Calculated properties

Task: estimate the PBE result for the wurtzite GaP(10-10) surface (9.9 Å thin film) (remark: doubtful: it includes the strain energy of another functional's geometry).
Answer: specific surface energy 0.63 J m-2
In the lab, GaP (zinc-blende, F-43m) shows a surface energy of 1.9 J/m² ((110) face).

Q: What does PBEsol give for the Cu2Sb-type AlMnGe(100) surface (No. 129) (7.7 Å thin film)?
A: The specific surface energy is 1.64 J m-2.

Task: estimate the PW91 result for the (001) surface of galena (PbS) (Fm-3m) (8.9 Å film) (remark: doubtful: it includes the strain energy of another functional's geometry).
Answer: specific surface energy 0.25 J m-2

Q: What does r²SCAN give for the rock-salt MgS(001) surface (15.5 Å thin film)?
A: The specific surface energy is 0.50 J m-2.

Task: estimate the PBE+D3 result for the (11-20) surface of wurtzite InN (P63mc) (5.4 Å film) (remark: doubtful: it includes the strain energy of another functional's geometry).
Answer: specific surface energy 1.52 J m-2

Task: estimate the PBE result for the Ti(10-10) surface (No. 191) (12.9 Å thin film).
Answer: specific surface energy 2.09 J m-2
Experiment gives Ti (phase not stated) a mean surface energy of 1.7 J/m² (high temperature, printed temperature unit doubtful).

Q: What does LDA give for the (11-20) surface of Ga4AlP2As3 (R3m) (7.8 Å film)?
A: The specific surface energy is 0.87 J m-2.

Task: estimate the PBE result for the zinc-blende CdS(110) surface (No. 216) (14.6 Å thin film).
Answer: specific surface energy 0.36 J m-2

Q: What does r²SCAN give for the NiPdGeSi(010) surface (No. 31) (5.7 Å thin film)?
A: The specific surface energy is 1.41 J m-2.

Q: What does rev-vdW-DF2 give for the PdRb2Te2(100) surface (No. 71) (5.9 Å thin film) (remark: doubtful: it includes the strain energy of another functional's geometry)?
A: The specific surface energy is 0.58 J m-2.

Q: What does PBEsol give for the FeAgAs(001) surface (No. 129) (18.3 Å thin film) (remark: doubtful: it includes the strain energy of another functional's geometry)?
A: The specific surface energy is 0.85 J m-2.

Task: estimate the PBEsol result for the Ir2Co(001) surface (No. 15) (6.5 Å thin film).
Answer: specific surface energy 2.52 J m-2

Q: What does PBE give for the (001) surface of Au3Ag2 (Immm) (21.5 Å film) (remark: doubtful: it includes the strain energy of another functional's geometry)?
A: The specific surface energy is 1.06 J m-2.

Q: What does PBE give for the CsCl-type CuY(110) surface (7.3 Å thin film) (remark: doubtful: it includes the strain energy of another functional's geometry)?
A: The specific surface energy is 1.11 J m-2.

Q: What does MACE-MPA-0 (machine-learned potential) give for the InScY2N4(010) surface (No. 8) (6.8 Å thin film)?
A: The specific surface energy is 1.73 J m-2.

Q: What does PBE give for the VYSi2(010) surface (No. 26) (5.4 Å thin film)?
A: The specific surface energy is 1.38 J m-2.

Task: estimate the r²SCAN+rVV10 result for the CdPbTe2(11-20) surface (No. 166) (11.2 Å thin film).
Answer: specific surface energy 0.51 J m-2

Q: What does r²SCAN give for the NiCo2Si6(100) surface (No. 139) (5.6 Å thin film)?
A: The specific surface energy is 1.87 J m-2.

Task: estimate the r²SCAN result for the GaIn2As3(11-20) surface (No. 156) (6.3 Å thin film) (remark: doubtful: it includes the strain energy of another functional's geometry).
Answer: specific surface energy 0.61 J m-2

Q: What does PET-OMAD-S (machine-learned potential) give for the (010) surface of Nb2Se3 (P21/m) (3.4 Å film)?
A: The specific surface energy is 0.82 J m-2.

Q: What does vdW-DF-cx give for the (001) surface of Fe3Ni2 (Immm) (13.3 Å film) (remark: doubtful: it includes the strain energy of another functional's geometry)?
A: The specific surface energy is 3.08 J m-2.

Q: What does PBE+D4 give for the ZnHgO2(110) surface (No. 65) (18.3 Å thin film) (remark: doubtful: it includes the strain energy of another functional's geometry)?
A: The specific surface energy is 0.42 J m-2.

Q: What does r²SCAN give for the SnHfO4(001) surface (No. 14) (10.7 Å thin film)?
A: The specific surface energy is 1.63 J m-2.

Q: What does LDA give for the NbTaC2(11-20) surface (No. 166) (4.7 Å thin film)?
A: The specific surface energy is 3.85 J m-2.